Computed values

At the LAK on r2SCAN geometries level, a Zn atom (bonded to 3 O and 1 H; to 4 O without the defect; 1.84 Å from the defect) at an O vacancy holding one H (charge +1; as H on metal; the missing O was bonded to 2 Ga and 1 Zn; nearest metals Zn at 1.9 Å, Ga at 2.0 Å, Ga at 2.5 Å, Ga at 3.1 Å and Ga at 3.2 Å) in a-GaZnO (Ga:Zn = 2:1) (remark: such values missed their lab check; a learned potential made the glass) shows a C_Q (e²qQ/h) of ⁶⁷Zn of 30.0 MHz.